First-principles data

Compound, Symmetry, Case, Theory, Result
Y2Pt3Cu, P63/mmc, "(10-10) surface, 4.7 Å film", r2SCAN+SOC, electronic density of states near the Fermi level (within about 0.2 eV) 0.636 states/eV per atom
CsTiSeS2, "P-1, no. 2", "(100)-oriented surface, 5.4 Å thin film", AM05, EA 3.45 eV
ordered CdS0.75Te0.125Se0.125, "Pm, no. 6", -, HSE06, atomic volume 27.1 A^3/atom
Ti2In5, "P4/mbm, no. 127", "vanadium on the Ti site, 1 out of 8", r²SCAN, "unit cell dimension a 9.996 angstrom; c-axis length 2.982 angstrom; ⟨dNN⟩ (dopant site, 12-fold coordination) 2.985 angstrom; lattice volume change on a per-atom basis -0.886 %"